DFT results

baddeleyite-type hafnium oxide, O-site N, charge 0, spin 1/2, on the O site with 3 Hf at a mean 2.08 Å, about C1 symmetry, nucleus: O with 3 Hf at 2.04 to 2.14 Å, 2.8 Å from the atom with the most spin by hybrid DFT (HSE06) (remark: this charge is never the stable one) → a_iso(¹⁷O) -8.57 MHz, anisotropic ¹⁷O hyperfine coupling constant b (A∥ = a + 2b) -5.12 MHz, ¹⁷O C_Q -0.70 MHz, quadrupole asymmetry parameter 0.54, ∫(ρ↑ − ρ↓) dV over the atom's Voronoi cell 0.030 electrons, s-orbital spin population in the atom's PAW sphere 0.001 electrons
quartz (silica) [P3₂21], Si-site Fe, charge 0, spin 2, about C2 symmetry, nucleus: O with 1 Si at 1.62 Å and 1 Fe at 1.76 Å, 1.76 Å from the atom with the most spin, mean of 2 alike by hybrid DFT (HSE06) → a_iso(¹⁷O) -16.3 MHz, anisotropic ¹⁷O hyperfine coupling constant b (A∥ = a + 2b) -3.85 MHz, ¹⁷O C_Q -4.68 MHz, quadrupole asymmetry parameter 0.39, ∫(ρ↑ − ρ↓) dV over the atom's Voronoi cell 0.129 electrons, s-orbital spin population in the atom's PAW sphere 0.008 electrons
alpha-alumina [R3̄c], interstitial Fe atom, charge +1, spin 3/2, about Ci symmetry, nucleus: O with 4 Al at 1.88 to 2.04 Å and 1 Fe at 2.06 Å, 2.06 Å from the atom with the most spin, mean of 4 alike by DD-PBE0 on HSE06 geometries → a_iso(¹⁷O) -12.8 MHz, anisotropic ¹⁷O hyperfine coupling constant b (A∥ = a + 2b) -2.32 MHz, ¹⁷O C_Q 1.62 MHz, ∫(ρ↑ − ρ↓) dV over the atom's Voronoi cell 0.039 electrons